a-GaZnO (Ga:Zn = 1:5), Zn atom (bonded to 4 O; 3.26 Å from the defect) at interstitial H (charge +1; as a hydroxyl; nearest metals Zn at 2.5 Å, Zn at 2.5 Å, Ga at 2.7 Å, Zn at 2.9 Å and Zn at 3.3 Å) | HSE06 on r²SCAN geometries (remark: such values missed their lab check; a learned potential made the glass) | C_Q(⁶⁷Zn) 14.0 MHz